VCr5Ga2 (P-4m2); DFT-r2SCAN; Ga quadrupolar coupling magnitude: 1.34 MHz; highest pure quadrupole resonance frequency of gallium: 0.745 MHz
CuHfNS (R-3m); DFT-r2SCAN; m* of holes parallel to the (001) plane: 1.2 m₀; mh* (∥ c): 3.7 m₀
La5ScZn6 (Immm); DFT-r2SCAN; unscreened plasma frequency: 2.87 eV; root mean square (RMS) electron velocity on the Fermi surface: 2.65 ×10⁵ m/s; ρ0 × λ: 18.5 ×10⁻¹⁶ Ω m²; min. plasma freq.: 2.68 eV; max. plasma freq.: 3.07 eV; ρ × λ (best axis): 16.7 ×10⁻¹⁶ Ω m²
CaYMg2Au4 (R-3m); DFT-r2SCAN; calculated SOC-corrected band gap: 0.00 eV
BaLaTe4 (C2/m); r²SCAN+rVV10; nearest-neighbour Te–Te distance: 2.77 Å; nearest-neighbour bond length d(La–Te): 3.23 Å; nearest-neighbour bond length d(Ba–Te): 3.42 Å
Pd2Au2Zn (I4/mmm); DFT-r2SCAN; elastic stiffness C11: 203 GPa; elastic stiffness C12: 126 GPa; elastic stiffness C13: 151 GPa; elastic stiffness C33: 188 GPa; elastic stiffness C44: 63.9 GPa; elastic stiffness C66: 48.8 GPa
K2SnO3 (Pnma); DFT-r2SCAN; elastic stiffness C11: 153 GPa; elastic stiffness C12: 15.5 GPa; elastic stiffness C13: 35.6 GPa; elastic stiffness C22: 87.2 GPa; elastic stiffness C23: 35.3 GPa; elastic stiffness C33: 69.7 GPa
Sc4GaAlO (Cmcm); DFT-r2SCAN; real part of the dielectric function at 633 nm: -1.1; imaginary part of the relative permittivity at 633 nm: 17
Hf4CoAuP2 (Pm); DFT-r2SCAN; E_f: -0.90 eV atom⁻¹
Y3Ag4Ga2 (C2/m); DFT-r2SCAN; Y 4d PDOS at EF (states/eV/Y atom): 0.85; Ag 4d PDOS at EF (states/eV/Ag atom): 0.068; Ga 4s PDOS at EF (states/eV/Ga atom): 0.023; Ga 4p PDOS at EF (states/eV/Ga atom): 0.75
K3Ce3PuSe8 (R-3m); r²SCAN+rVV10; N(EF) with SOC: 1.09 per eV per atom
GaZr4Se8 (R-3m); r²SCAN+rVV10; Ga 4s electron count per atom (filled states): 1.7; Ga 4s-band center vs. EF (occupied states): -4.55 eV; Ga 4p electron count per atom (filled states): 1.3; Zr 4d electron count per atom (filled states): 2.8; Se 4p electron count per atom (filled states): 4.5; Se 4p-band center vs. EF (occupied states): -3.57 eV
Sc4GeC2Sb (P-6m2); DFT-r2SCAN; real part of the dielectric function at 633 nm: -2.0; imaginary part of the relative permittivity at 633 nm: 17
Nb2Cr3Ru (P63/mmc); DFT-r2SCAN; compression modulus: 161 GPa
Pt2Cu3Zn (Cmmm); DFT-r2SCAN; electric field gradient (EFG) Vzz at zinc nuclei: 5.94 ×10²¹ V/m²; EFG asymmetry parameter η at the Zn site: 0.21; Zn quadrupolar coupling magnitude: 17.5 MHz; highest pure quadrupole resonance frequency of zinc: 5.22 MHz
NaCu4As2 (R-3m); DFT-r2SCAN; ρλ along the worst axis: 514 ×10⁻¹⁶ Ω m²
C6H14CuN2O6 (P21); r²SCAN+rVV10 shifted to the HSE06 gap; index of refraction at 589 nm for light polarized 42° from the c-axis: 1.56; RI at 589 nm (along b): 1.64; refractive index at 589 nm for light polarized at 30° to a: 1.70
Na3TcCl7 (Cm); r²SCAN+rVV10; mean local plus induced spin moment per Tc atom: 3 μ_B
Tl3AcOs2O9 (P-3m1); DFT-r2SCAN; net magnetic moment μ: 0.00 μB per atom
Y4ScS7 (Cm); DFT-r2SCAN; nearest-neighbour bond length d(Sc–S): 2.56 Å; nearest-neighbour bond length d(Y–S): 2.68 Å
Ba2Au3GaSn4 (P-4m2); DFT-r2SCAN; Ga quadrupolar coupling magnitude: 24.0 MHz; highest pure quadrupole resonance frequency of gallium: 12.0 MHz
YAu8Ga2 (C2/m); DFT-r2SCAN; unscreened plasma frequency: 4.83 eV; root mean square (RMS) electron velocity on the Fermi surface: 7.73 ×10⁵ m/s; ρ0 × λ: 17.6 ×10⁻¹⁶ Ω m²; min. plasma freq.: 3.61 eV; max. plasma freq.: 6.22 eV; ρ × λ (best axis): 11.4 ×10⁻¹⁶ Ω m²
Tl2ZrI2Cl4 (C2/m); r²SCAN+rVV10; calculated band gap Eg: 2.65 eV
GdPdSb (P63mc); DFT-r2SCAN; shear modulus G: 43.2 GPa; elastic modulus: 112 GPa; Poisson ratio: 0.30; density: 9.32 g/cm3; hydrostatic bulk modulus: 89.7 GPa; AU: 0.29